First-principles data

Calculations on substitutional Nb (Nb_Ge) in diamond-cubic Ge in Fd-3m, no. 227 (spin state with total moment 1 μB for defect charge 0 and 2 μB for defect charge -1) with r²SCAN (remark: one charge would lose its carrier to a band; such values missed their lab check) yield an emission width at 0 K (electron capture at charge 0) of 0.05 eV.
With HSE06 on r²SCAN+rVV10 geometries, we obtain for the (B_Ga + Sc_Ga) pair at the 180° (10-10) DW in wz-GaN (IDB* zigzag wall, q = 0, defect sites (0.333, 0.667, 0) and (-0.333, 0.333, -0.5) in the paraelectric reference cell, 99 Å² of wall per defect, wall kept planar as it moves) (remark: not checked against measurements) a highest overall climb for the wall to pass the defect (easier direction) of 3.625 eV, a highest overall climb for the wall to pass the defect (harder direction) of 3.701 eV and a barrier for the same area of wall without the defect of 3.425 eV.
With r²SCAN, we obtain for an O atom (bonded to 3 Ga; 2.50 Å from the defect) at an O vacancy holding one H (charge +1; as H on metal; the missing O was bonded to 3 Ga; nearest metals Ga at 1.7 Å, Ga at 1.8 Å, Ga at 2.4 Å, Ga at 3.0 Å and Ga at 3.1 Å) in non-crystalline Ga2O3 (remark: such values missed their lab check; a learned potential made the glass; includes a lasting rearrangement of the glass) a quadrupole coupling C_Q of ¹⁷O of 3.76 MHz and a field-gradient asymmetry η of 0.71.
With B3LYP-D4/C-PCM with no outer waters, we obtain for aqueous-phase [Fe(C2H3O2)(H2O)5]2+ (octahedral, sextet, ligand bound by 1 carboxyl O; ligand, in any protonation state: acetate) a bond length from Fe to the ligand's carboxyl O of 1.904 Å, a shortest bond length from Fe to water of 2.038 Å and a longest bond length from Fe to water of 2.099 Å.
Calculations on an H atom (neighbours In at 2.02 Å (which has 4 O), In at 2.13 Å (5 O), In at 2.21 Å (5 O); nearest O at 2.83 and 2.85 Å) at an O vacancy holding one H (charge +1; as H on metal; the missing O was bonded to 3 In; nearest metals In at 2.1 Å, In at 2.1 Å, In at 2.2 Å, Zn at 2.9 Å and Ga at 3.4 Å) in non-crystalline InGaZnO4 formed by cooling at 3 kelvin per picosecond with HSE06 on r²SCAN geometries (remark: such values missed their lab check, which had only other elements; a learned potential made the glass) yield a quadrupole coupling C_Q of ²H of -0.029 MHz and a field-gradient asymmetry η of 0.48.
Calculations on the isolated neutral Ar–As diatomic system (best candidate found for the electronic ground state) with scalar-relativistic r²SCAN yield a highest occupied orbital energy (0.5 Å apart) of -3.33 eV, a highest occupied orbital energy (0.6 Å apart) of -3.52 eV, a highest occupied orbital energy (0.7 Å apart) of -3.19 eV, a highest occupied orbital energy (0.8 Å apart) of -2.54 eV, a highest occupied orbital energy (0.9 Å apart) of -2.94 eV and a highest occupied orbital energy (1 Å apart) of -3.01 eV.
Calculations on the Hf_Ti defect 1.8 Å beneath the Si-terminated (111) surface of C54-TiSi2 (unit cell with a < b < c) with rev-vdW-DF2 (remark: this method missed its lab check on pure metals; the clean surface is partly reconstructed) yield a substitution energy (Hf taken from solid Hf, Ti returned to solid Ti) of -0.06 eV and a segregation energy (from the like site 4.7 Å deep, negative if this site is favored) of -0.40 eV.
Calculations on Li-Al co-doped wurtzite ZnO with 8.33% Li and 8.33% Al on the cation sites (zero stress, one Zn40Li4Al4O48 special quasirandom structure (SQS)) with PBEsol (remark: not checked against measurements) yield an electromechanical coupling kt² of 7.2 %.